We ran PBEsol on HSE06 geometries on a complex of Si replacing As and Zn replacing Ga in ZB gallium arsenide (charge -1, spin 1/2, about C3v symmetry, nucleus: As with 1 Zn at 2.43 Å and 3 Ga at 2.43 to 2.44 Å, 4.02 Å from the atom with the most spin, mean of 3 alike) and found that its quadrupole coupling constant e²qQ/h of ⁷⁵As is -50.0 MHz and its Voronoi spin population of the atom is 0.034 electrons.